Calculated properties

At the rev-vdW-DF2 level, SiIOCH(CH2N(CH3)2)(CH3) adsorbed on Si-terminated NiSi2(111) shows a minimum adsorbate–surface N–Si distance of 2.14 Å, a minimum Si(ads)-Si(surf) bond distance of 2.39 Å, a minimum adsorbate–surface Si–Ni distance of 2.72 Å, a longest intra-adsorbate C-C bond length of 1.54 Å, a maximum C–N bond distance in the adsorbate of 1.51 Å and a C-O bond length of the adsorbed species of 1.45 Å. According to rev-vdW-DF2, aniline adsorbed on bare CoSi2(111), ending in a Si-Co-Si trilayer (coverage 0.91 per nm², intact) has a shortest N-Si bond length between adsorbate and surface of 2.03 Å. At the rev-vdW-DF2 level, iPr-amd adsorbed on Ni/Si-terminated NiSi(010) (axes b < a < c) (iPr-amd: N,N'-diisopropylacetamidinate) shows a minimum adsorbate–surface N–Si distance of 1.86 Å, a longest intra-adsorbate C-C bond length of 1.53 Å and a maximum C–N bond distance in the adsorbate of 1.51 Å.